formula; case; theory; remark; result
OH-terminated amorphous SiO2 (4.1 OH nm⁻²); "reaction O-H* + MoF6 → O-MoF5* + HF at a full inhibitor layer of bis(dimethylamino)dimethylsilane (bound by SiMe2(NMe2)2 + H* → SiC4H12N* + C2H7N; 2.1 per nm²), supercell area 1.45 nm², p_gas = 10 Pa"; transition-state theory on rev-vdW-DF2//r2SCAN+rVV10; "not checked against measurements; one patch of a glass that a learned potential made; the slab has a lower form; with estimated vibrations"; "activation energy for reaction out of the adsorbed state from the Arrhenius equation at 400 °C 1.35 eV; log10 of the forward rate constant from the adsorbed state (s⁻¹) at 400 °C 0.8; log kb (base 10, backward reaction, s⁻¹) at 400 °C 11.9; log10 of the probability of reaction per gas-surface collision at 400 °C -11.2"
clean (0001) surface of ruthenium; "reaction MoCl5 → MoCl4* + Cl* at a full inhibitor layer of aniline (bound by aniline → C6H6N* + ½ H2; 1.9 per nm²), less one molecule per cell,, supercell area 1.57 nm², p_gas = 10 Pa"; transition-state theory on r2SCAN+rVV10; "not checked against measurements; an unconfirmed saddle; other bonds change too; with estimated vibrations"; "activation energy for reaction out of the adsorbed state from the Arrhenius equation at 400 °C 0.24 eV; log10 of the prefactor of the reaction from the adsorbed state in s⁻¹ at 400 °C 13.2; log10 of the forward rate constant from the adsorbed state (s⁻¹) at 400 °C 11.4; log kb (base 10, backward reaction, s⁻¹) at 400 °C 7.8; log10 of the forward turnover frequency in s⁻¹ at 400 °C, neglecting the reverse reaction 4.1"
OH-terminated amorphous Al2O3 (7.2 OH nm⁻²); "reaction O-H* + MoO2Cl2 → O-MoO2Cl* + HCl at a full inhibitor layer of butanoic acid (bound by nPrCOOH + OH* → C4H7O2* + H2O; 4.5 per nm²), supercell area 1.11 nm², p_gas = 10 Pa"; transition-state theory on r2SCAN+rVV10; "not checked against measurements; from a constrained structure, not a true saddle; one patch of a glass that a learned potential made; the constraint may raise the top; the slab has a lower form; the true top may be higher; with estimated vibrations"; "activation energy for reaction out of the adsorbed state from the Arrhenius equation at 400 °C 2.17 eV; log10 of the prefactor of the reaction from the adsorbed state in s⁻¹ at 400 °C 12.4; log10 of the forward rate constant from the adsorbed state (s⁻¹) at 400 °C -3.9; log10 of the probability of reaction per gas-surface collision at 400 °C -17.8"
a-Si3N4 slab terminated by NH2 (4.3 nm⁻²) and NH (4.3 nm⁻²); "reaction [C4H7O2]* + Hf(NMe2)4 → NMe2* + [C4H7O2]Hf(NMe2)3 (Hf(NMe2)4 = tetrakis(dimethylamido)hafnium) at a full inhibitor layer of butanoic acid (bound by nPrCOOH + NH2* → C4H7O2* + NH3; 4.3 per nm²), supercell area 1.16 nm², p_gas = 10 Pa"; transition-state theory on r2SCAN+rVV10; "not checked against measurements; from a constrained structure, not a true saddle; its edge-sharing tetrahedra may be unusually reactive; one patch of a glass that a learned potential made; the slab has a lower form; with estimated vibrations"; "activation energy for reaction out of the adsorbed state from the Arrhenius equation at 250 °C 4.68 eV; log10 of the prefactor of the reaction from the adsorbed state in s⁻¹ at 250 °C 8.6; log10 of the forward rate constant from the adsorbed state (s⁻¹) at 250 °C -36.5; log10 of the probability of reaction per gas-surface collision at 250 °C -49.6"